Simulation summary

We ran ωB97M-V//r2SCAN+rVV10 on the reaction O-[C5H13O2Si]* + HfCp2Me2 → O-Hf(C5H5)2Me* + [C5H13O2Si]Me (HfCp2Me2 = bis(cyclopentadienyl)dimethylhafnium) at a full inhibitor layer of trimethoxy(propyl)silane (bound by Si(nPr)(OMe)3 + H* → SiC5H13O2* + CH4O; 2.8 per nm²) on a-SiO₂ with a surface OH coverage of 4.1 per nm² (surface cell area 1.45 nm²) (remark: not checked against measurements; from a constrained structure, not a true saddle; one patch of a glass that a learned potential made; the slab has a lower form) and found that its transition-state energy (relative to the separated reactants) is 2.35 eV and its activation barrier (from the adsorbed state) is 3.05 eV.

When the reaction Ru(tmm)(CO)3 → Ru(tmm)(CO)2* + CO* (Ru(tmm)(CO)3 = tricarbonyl(trimethylenemethane)ruthenium) at a full inhibitor layer of butylphosphonic acid (bound by BuPO3H2 → PC4H10O3* + ½ H2; 5.7 per nm²) on bare Ru(0001) (1.57 nm² cell) is calculated with r2SCAN+rVV10 (remark: not checked against measurements; a structure isn't fully relaxed; a surface atom is drawn up, over an unknown barrier; from a constrained structure, not a true saddle; other bonds change too; the reference layer relaxed to a lower form), the transition-state energy (relative to the separated reactants) is 5.81 eV, the activation barrier (from the adsorbed state) is 6.21 eV and the shift of the transition-state energy by the inhibitor (inhibited less uninhibited surface, each at its best site) is 9.74 eV.

We ran r2SCAN+rVV10 on the reaction MoCl5 → MoCl4* + Cl* at a full inhibitor layer of iodoethane (bound by EtI + H* → C2H5* + HI; 4.5 per nm²), less one molecule per cell, on amorphous Al2O3 with 7.2 OH per nm² (1.11 nm² cell) (remark: not checked against measurements; a higher saddle may lie on the way; an unconfirmed saddle; one patch of a glass that a learned potential made; the slab has a lower form) and found that its transition-state energy (relative to the separated reactants) is -0.33 eV, its activation barrier (from the adsorbed state) is 0.39 eV and its shift of the transition-state energy by the inhibitor (inhibited less uninhibited surface, each at its best site) is 1.43 eV.

We ran r2SCAN+rVV10 on the reaction O-[C6H11]* + HfCp(NMe2)3 → O-Hf(C5H5)(NMe2)2* + [C6H11]NMe2 (HfCp(NMe2)3 = (cyclopentadienyl)tris(dimethylamido)hafnium) at a full inhibitor layer of 3-hexyne (bound by hexyne + H* → C6H11*; 2.5 per nm²), less one molecule per cell, on a-HfO₂ with a surface OH coverage of 6.7 per nm² (surface cell area 1.19 nm²) (remark: not checked against measurements; an unconfirmed saddle; one patch of a glass that a learned potential made) and found that its transition-state energy (relative to the separated reactants) is 0.46 eV and its activation barrier (from the adsorbed state) is 1.54 eV.

When the reaction N-H* + Hf(NMe2)4 → N-Hf(NMe2)3* + HNMe2 (Hf(NMe2)4 = tetrakis(dimethylamido)hafnium) at a full inhibitor layer of pivalic acid (bound by tBuCOOH + NH2* → C5H9O2* + NH3; 3.4 per nm²), less one molecule per cell, on a-Si₃N₄ with an areal density of 4.3 per nm² for NH₂ and 4.3 per nm² for NH (surface cell area 1.16 nm²) is calculated with ωB97M-V//r2SCAN+rVV10 (remark: not checked against measurements; its edge-sharing tetrahedra may be unusually reactive; one patch of a glass that a learned potential made; the slab has a lower form), the transition-state energy (relative to the separated reactants) is 1.50 eV, the activation barrier (from the adsorbed state) is 2.34 eV, the shift of the transition-state energy by the inhibitor (inhibited less uninhibited surface, each at its best site) is 2.49 eV, the reaction energy (from the separated reactants to the adsorbed products) is 0.80 eV and the reaction energy (from the separated reactants to the separated products) is 0.52 eV.

When the reaction C6H6N* + H2 → aniline + H* at a full inhibitor layer of aniline (bound by aniline → C6H6N* + ½ H2; 2.0 per nm²) on bare W(110) (1.48 nm² cell) is calculated with r2SCAN+rVV10 (remark: this method missed its lab check on layers' densities and losses; a barrierless path may exist; the saddle covers only part of the step), the transition-state energy (relative to the separated reactants) is -0.18 eV and the largest barrier from a minimum on the path itself is 1.25 eV.